First-principles data

mBEEF predicts that CsScCdBr6 (space group P312, No. 149) has a volume of 39.6 Å³ per atom.